{"formula": "antiparallel bilayer of GaS on H-MoTe2 in AbA BaaB stacking", "case": "atomic planes listed from the bottom, A/B/C for anions, layers strained to share one in-plane unit cell", "xc": "rev-vdW-DF2", "remark": "not checked against measurements", "computed energy band gap [eV]": 1.07}
{"formula": "Hf0.5Zr0.5O2 (Pca2₁) doped with Ce at 12.5% of the cation sublattice", "case": "zero stress, single Hf14Zr14Ce4O64 SQS, homogeneous polarization switching via Pbcm, O ions crossing the cation planes", "xc": "HSE06 on r²SCAN+rVV10 geometries", "computed energy band gap (at the transition state) [eV]": 3.85}
{"formula": "perovskite SrTiO3 with 1 Ti replaced by In and 1 O by F in a supercell of 8 formula units", "case": "lowest-energy configuration found, zero stress, space group P1", "xc": "DD-PBE0 on r²SCAN+rVV10 geometries", "remark": "not checked against measurements", "computed energy band gap [eV]": 3.73}
{"formula": "B-doped wurtzite AlN with B on 8.33% of cation sites", "case": "(0001) film, equibiaxial strain +2%, one SQS realization, cell contents Al44B4N48", "xc": "HSE06 on r²SCAN+rVV10 geometries", "remark": "this method missed its lab check", "computed energy band gap (counting any defect levels) [eV]": 5.30}
{"formula": "monolayer WS2 on monolayer MoS2 in the antiparallel AbA CbC configuration", "case": "atomic planes listed from the bottom, A/B/C for anions, layers strained to share one in-plane unit cell", "xc": "optB86b-vdW", "remark": "not checked against measurements", "computed energy band gap [eV]": 1.27}
{"formula": "lithium- and zirconium-codoped wurtzite GaN, with 4.17% and 8.33% of cation sites occupied, respectively", "case": "cell and ions relaxed to zero stress, single Ga42Zr4Li2N48 SQS cell", "xc": "HSE06", "remark": "this method missed its lab check", "computed energy band gap (counting any defect levels) [eV]": 2.80}
{"formula": "tetragonal (P42/nmc) Hf0.5Zr0.5O2 with Eu on 18.8% of the cation sites and compensating vacancies on 4.69% of the O sites", "case": "stress-free, one quasi-random Hf13Zr13Eu6O61 cell", "xc": "HSE06", "remark": "not checked against measurements; the tetragonal cell is distorted, and is tetragonal only on average; nearer to cubic than to tetragonal; 4f levels left out", "computed energy band gap (counting any defect levels) [eV]": 5.58}
{"formula": "polar orthorhombic (Pca21) HfO2 with Fe on 6.25% of the cation sites and compensating vacancies on 1.56% of the O sites", "case": "cell and ions relaxed to zero stress, single Hf30Fe2O63 SQS cell", "xc": "HSE06 on r²SCAN+rVV10 geometries", "remark": "not checked against measurements", "computed energy band gap (counting any defect levels) [eV]": 3.71}
{"formula": "P21/c ZrO2 with 6.25% of the cations replaced by Si", "case": "in-plane lattice fixed to the polar phase's (001) plane at -3% biaxial strain, most stable orientation of this phase, one Zr30Si2O64 special quasirandom structure", "xc": "r²SCAN+rVV10", "remark": "not checked against measurements", "computed energy band gap (counting any defect levels) [eV]": 4.16}
{"formula": "lithium- and aluminum-codoped wurtzite ZnO, with 4.17% and 4.17% of cation sites occupied, respectively", "case": "cell and ions relaxed to zero stress, single Zn44Li2Al2O48 SQS cell", "xc": "r²SCAN", "remark": "the same calculation in HSE06 missed its lab check", "computed energy band gap (counting any defect levels) [eV]": 1.34}
{"formula": "monoclinic (P21/c) ZrO2 with Tb on 6.25% of the cation sites and compensating vacancies on 1.56% of the O sites", "case": "stress-free, one quasi-random Zr30Tb2O63 cell", "xc": "HSE06", "remark": "not checked against measurements; 4f levels left out", "computed energy band gap (counting any defect levels) [eV]": 5.26}
{"formula": "monoclinic Hf0.5Zr0.5O2, space group P21/c, doped with lead (9.38% of cation sites) and containing 4.69% compensating oxygen vacancies", "case": "cell and ions relaxed to zero stress, single Zr15Hf14Pb3O61 SQS cell", "xc": "HSE06 on r²SCAN+rVV10 geometries", "remark": "not checked against measurements", "computed energy band gap (counting any defect levels) [eV]": 4.02}
{"formula": "Sr2TiO4 member of the Ruddlesden-Popper homologous series", "case": "(001) epitaxial film at a biaxial misfit strain of 0%, I4/mmm phase", "xc": "DD-PBE0 on r²SCAN+rVV10 geometries", "remark": "not checked against measurements", "computed energy band gap [eV]": 3.82}
{"formula": "calcium- and titanium-codoped wurtzite AlN, with 4.17% and 4.17% of cation sites occupied, respectively", "case": "cell and ions relaxed to zero stress, single Al44Ca2Ti2N48 SQS cell", "xc": "HSE06 on r²SCAN+rVV10 geometries", "remark": "this method missed its lab check", "computed energy band gap (counting any defect levels) [eV]": 4.12}
{"formula": "GaN (wurtzite), Si content 6.25% of cation sites, compensating cation vacancies 2.08% of cation sites", "case": "cell and ions relaxed to zero stress, single Ga44Si3N48 SQS cell", "xc": "r²SCAN+rVV10", "remark": "the same calculation in HSE06 missed its lab check", "computed energy band gap (counting any defect levels) [eV]": 1.35}
{"formula": "ZrO2 in space group Pca2₁ (No. 29)", "case": "coherent with the (001) plane of the polar phase at +2% biaxial strain, in its own most stable orientation", "xc": "r²SCAN", "remark": "not checked against measurements", "computed energy band gap [eV]": 4.33}
{"formula": "tetragonal (P42/nmc) Hf0.5Zr0.5O2 with Co on 3.12% of the cation sites and compensating vacancies on 1.56% of the O sites", "case": "stress-free, one quasi-random Zr16Hf15CoO63 cell", "xc": "HSE06 on r²SCAN+rVV10 geometries", "remark": "not checked against measurements", "computed energy band gap (counting any defect levels) [eV]": 4.64}
{"formula": "charge-compensated Sr-doped tetragonal Hf0.5Zr0.5O2 (P42/nmc) with Sr on 3.12% of cation sites and vacancies on 1.56% of O sites", "case": "in-plane lattice fixed to the polar phase's (111) plane at -3% biaxial strain, most stable orientation of this phase, one Zr16Hf15SrO63 special quasirandom structure", "xc": "r²SCAN+rVV10", "remark": "not checked against measurements; the tetragonal cell is distorted, and is tetragonal only on average", "computed energy band gap (counting any defect levels) [eV]": 4.29}
{"formula": "Lu-substituted rutile TiO2 with interstitial hydrogen (8-f.u. supercell, 1 Lu_Ti, 1 H_i)", "case": "lowest-energy configuration found, zero stress, space group P1", "xc": "LDA", "remark": "not checked against measurements; 4f levels left out", "computed energy band gap [eV]": 2.16}
{"formula": "rock salt Ga0.75Sc0.25N with Lu on 16.7% of the cation sites", "case": "stress-free, one quasi-random Ga28Sc12Lu8N48 cell", "xc": "r²SCAN", "remark": "the same calculation in HSE06 missed its lab check", "computed energy band gap (counting any defect levels) [eV]": 1.81}
{"formula": "rock salt AlN with Zn on 2.08% of the cation sites and O on 2.08% of the anion sites", "case": "stress-free, one quasi-random Al47ZnN47O cell", "xc": "HSE06 on r²SCAN+rVV10 geometries", "remark": "this method missed its lab check", "computed energy band gap (counting any defect levels) [eV]": 5.97}
{"formula": "zinc- and zirconium-codoped wurtzite GaN, with 25% and 25% of cation sites occupied, respectively", "case": "zero external stress, single Ga24Zn12Zr12N48 SQS cell, lowest-lying free (unconstrained) switching path found, 48-f.u. cell", "xc": "HSE06 on r²SCAN+rVV10 geometries", "computed energy band gap (at the transition state) [eV]": 2.51}
{"formula": "polar orthorhombic (Pca21) ZrO2 with In on 6.25% of the cation sites and compensating vacancies on 1.56% of the O sites", "case": "cell and ions relaxed to zero stress, single Zr30In2O63 SQS cell", "xc": "LDA", "remark": "not checked against measurements", "computed energy band gap (counting any defect levels) [eV]": 3.40}
{"formula": "perovskite superlattice with SrTiO3 and BaTiO3 layered parallel to the (111) plane", "case": "3 and 1 cation planes in turn, stress-free, space group Cm", "xc": "r²SCAN+rVV10", "remark": "not checked against measurements", "computed energy band gap [eV]": 2.40}
{"formula": "anatase TiO2 co-doped with 2 Sc and 1 Mo on Ti sites per 16 formula units", "case": "space group P-4m2, lowest-energy configuration sampled, fully relaxed at zero pressure", "xc": "HSE06 on r²SCAN+rVV10 geometries", "remark": "not checked against measurements", "computed energy band gap [eV]": 3.63}
{"formula": "monolayer PtSe2 on monolayer HfS2 (parallel, AbC BcA stacking)", "case": "atomic planes listed from the bottom, A/B/C for anions, layers strained to share one in-plane unit cell", "xc": "HSE06 on r²SCAN+rVV10 geometries", "remark": "not checked against measurements", "computed energy band gap [eV]": 1.12}
{"formula": "halite-type ZnO with magnesium replacing 75% of the host cations", "case": "cell and ions relaxed to zero stress, single Mg36Zn12O48 SQS cell", "xc": "r²SCAN", "remark": "the same calculation in HSE06 missed its lab check", "computed energy band gap (counting any defect levels) [eV]": 3.70}
{"formula": "vacancy-compensated Ca-doped Hf0.5Zr0.5O2 in the antipolar Pbca structure, 3.12% Ca on cation sites, 1.56% V_O on O sites", "case": "in-plane lattice fixed to the polar phase's (111) plane at -1% biaxial strain, most stable orientation of this phase, one Zr16Hf15CaO63 special quasirandom structure", "xc": "HSE06 on r²SCAN+rVV10 geometries", "remark": "not checked against measurements", "computed energy band gap (counting any defect levels) [eV]": 5.44}
{"formula": "a (001) superlattice of perovskite SrTiO3 and LaAlO3", "case": "2 and 2 cation planes in turn, stress-free, space group P4bm", "xc": "DD-PBE0 on r²SCAN+rVV10 geometries", "remark": "not checked against measurements", "computed energy band gap [eV]": 3.35}
{"formula": "3-layer stack of GaSe in AbbA CaaC AbbA stacking", "case": "site order: bottom to top, uppercase = anion", "xc": "r²SCAN+rVV10", "remark": "not checked against measurements", "computed energy band gap [eV]": 1.83}
{"formula": "Hf0.5Zr0.5O2 (Pca2₁) doped with Si at 6.25% of the cation sublattice", "case": "(111) film, biaxial strain ε = -1%, one Hf15Zr15Si2O64 quasirandom cell, lowest-lying unconstrained +P to −P path found, 32 f.u.", "xc": "HSE06 on r²SCAN+rVV10 geometries", "computed energy band gap (at the transition state) [eV]": 5.68}
{"formula": "ZrO2 (Pca2₁) doped with Ce at 12.5% of the cation sublattice", "case": "zero stress, single Zr28Ce4O64 SQS, homogeneous polarization switching via Pbcm, O ions crossing the cation planes", "xc": "HSE06 on r²SCAN+rVV10 geometries", "computed energy band gap (at the transition state) [eV]": 3.87}